First-principles data

RPBE predicts that a Zn monomer at a close-packed step on Ag(100) (remark: the same calculation in r2SCAN+rVV10 missed its lab check on metal adatoms) has an atomic adsorption energy at the ascending step edge, relative to the free atom (negative if bound) of -0.725 eV.

r2SCAN+rVV10 predicts that a single Mg adatom at a square-microfacet (A-type) step on the Pt(111) surface (remark: this method missed its lab check on metal adatoms; the slab's magnetism may be an artefact) has an atomic adsorption energy at the ascending step edge, relative to the free atom (negative if bound) of -4.360 eV.

r2SCAN+rVV10 predicts that a single zirconium adatom at the B-type step edge, with its triangular microfacet, on palladium (111) (remark: this method missed its lab check on metal adatoms; the adatom is metastable, as it's lower once it enters or rearranges the surface; the slab's magnetism may be an artefact) has an atomic adsorption energy at the ascending step edge, relative to the free atom (negative if bound) of -8.429 eV.

PBEsol gives a single ruthenium adatom at the B-type step edge, with its triangular microfacet, on gold (111) (remark: the same calculation in r2SCAN+rVV10 missed its lab check on metal adatoms; the adatom is metastable, as it's lower once it enters or rearranges the surface) an atomic adsorption energy at the ascending step edge, relative to the free atom (negative if bound) of -4.777 eV.

RPBE predicts that an Al monomer at a close-packed step on Ir(100) (remark: the same calculation in r2SCAN+rVV10 missed its lab check on metal adatoms) has an atomic adsorption energy at the ascending step edge, relative to the free atom (negative if bound) of -5.274 eV.

r2SCAN+rVV10 predicts that a single antimony adatom at the B-type step edge, with its triangular microfacet, on ruthenium (0001) (remark: not checked against measurements; the slab's magnetism may be an artefact) has an atomic adsorption energy at the ascending step edge, relative to the free atom (negative if bound) of -5.341 eV.